DFT results

1. hydroxylated monoclinic HfO2(-111), with 2.3 terminal OH and 2.3 bridging OH per nm², Si atom (bonded to 3 Cl and Si) of intact adsorbed Si2Cl6, coverage 0.76 per nm²: r²SCAN+rVV10 (remark: partly dissociated, with a bond stretched by over 18%; at best metastable, as a reacted form is lower) shortest Si-Cl bond distance 2.04 angstrom, Si-Cl bond length (max) 2.08 angstrom, bonded Si–Si distance 2.36 angstrom, height h above the top non-H atom of the adsorbate-free slab 2.9 angstrom